First-principles data

| Compound | Symmetry | Case | Theory | Remark | Result |
|---|---|---|---|---|---|
| ordered Hf₀.₅Zr₀.₅Cl₄ | P2, no. 3 | +1.5% (001) biaxial strain | LDA | doubtful | electron band mass 4.93 m_0 |
| ordered Cd₀.₅Zn₀.₅S | P4̄m2, no. 115 | - | PBEsol | - | density 4.592 g/cm³; mean nearest-neighbour distance 2.382 Å; a-axis length 3.932 Å; c 5.657 Å; shortest Cd–X distance (X any atom) 2.510 Å |